DFT results

When a free-standing 0.48 nm diameter [100] nanowire of Co (space group Fm-3m) (6 atoms per repeat) is calculated with PBEsol, the largest atomic magnetic moment is 1.88 μB, the lowest atomic magnetic moment (negative if opposed to the largest) is 1.74 μB and the net sum of the atomic magnetic moments (per 6-atom cell) is 11.00 μB.
When a free-standing 0.94 nm diameter [111] nanowire of TiN (space group No. 225) (wire stoichiometry Ti27N27, 54 atoms in the 1D unit cell) is calculated with RPBE on rescaled r2SCAN geometries (remark: functionals differ widely on its moments), the largest atomic magnetic moment is 0.32 μB, the lowest atomic magnetic moment (negative if opposed to the largest) is -0.02 μB and the net sum of the atomic magnetic moments (per 54-atom cell) is 3.93 μB.
We ran r²SCAN on cleavage on the (310) plane of Mo (space group No. 229) (cut across the 1.00 Å interlayer gap) (remark: r2SCAN probably overstates the clean faces' magnetism) and found that its largest atomic magnetic moment (at a rigid opening of 2.6 Å) is 0.48 μB, its largest atomic magnetic moment (at a rigid opening of 3.6 Å) is 0.61 μB and its largest atomic magnetic moment (rigidly separated, far apart) is 0.58 μB.
When a free-standing 0.42 nm diameter [110] nanowire of CoSi (space group No. 198) (wire stoichiometry Co4Si4, 8 atoms in the 1D unit cell) is calculated with PBEsol on rescaled r2SCAN geometries (remark: partly reconstructed from the ideal cut), the largest atomic magnetic moment is 1.40 μB, the lowest atomic magnetic moment (negative if opposed to the largest) is -0.02 μB and the net sum of the atomic magnetic moments (per 8-atom cell) is 4.11 μB.
We ran r²SCAN on a free-standing 0.63 nm diameter [110] nanowire of Rh (space group No. 225) (periodic cell containing 6 atoms) (remark: magnetic here, unlike the bulk, perhaps spuriously; functionals differ widely on its moments; a lower magnetic state may have been missed) and found that its largest atomic magnetic moment is 1.07 μB, its lowest atomic magnetic moment (negative if opposed to the largest) is -1.07 μB and its net sum of the atomic magnetic moments (per 6-atom cell) is 0.00 μB.